Within HSE06-D3(BJ)//r²SCAN+rVV10, the reaction NH2(g) + H* → NH3(g) (abstraction by a radical) at a surface Ga atom on H-covered GaN(0001) (H on three top atoms in four, 1.05 nm² cell) (remark: not checked against measurements) is found to have an adsorption energy before reaction, E(adsorbed) − E(separated) of -1.67 eV, a reaction energy ΔE, separated reactants → separated products of -1.28 eV, a reaction energy ΔE, separated reactants → adsorbed products (before desorption) of -3.25 eV and an energy cost of desorbing the gaseous product from the surface of 1.97 eV.